DFT results

## (101) face of α-cristobalite (SiO2) bearing 4.9 single silanols (≡Si–OH) per square nanometre, reaction Ta-O-H* + LaCp3 → Ta-O-La(C5H5)2* + CpH (next cycle's ligand exchange; following O-H* + TaCl5 → O-TaCl4* + HCl and then O-TaCl4* + H2O → O-TaCl3(OH)* + HCl and then O-TaCl3(OH)* + H2O → O-TaCl2(OH)2* + HCl and then O-TaCl2(OH)2* + H2O → O-TaCl(OH)3* + HCl and then O-TaCl(OH)3* + H2O → O-Ta(OH)4* + HCl; the grafted Ta is bonded to one O and one OH of the surface), 1.63 nm² cell
r²SCAN+rVV10 results
zero-point vibrational energy (ZPVE) correction to the barrier from the adsorbed state: -0.11 eV
ZPE correction to the TS energy (relative to separated reactants): -0.11 eV
ΔZPE_ads (pre-reaction state): 0.00 eV
change in zero-point energy from isolated reactants to isolated products: -0.01 eV

## H-saturated Si(100)-2×1 (two H per dimer, one on each Si), reaction Si-H* + MgCp2 → Si-C5H5* + MgH(C5H5) (ligand's swap with surface hydrogen), 1.18 nm² cell
r²SCAN+rVV10 results
zero-point vibrational energy (ZPVE) correction to the barrier from the adsorbed state: -0.08 eV
ZPE correction to the TS energy (relative to separated reactants): -0.08 eV
ΔZPE_ads (pre-reaction state): 0.00 eV
change in zero-point energy from isolated reactants to isolated products: -0.08 eV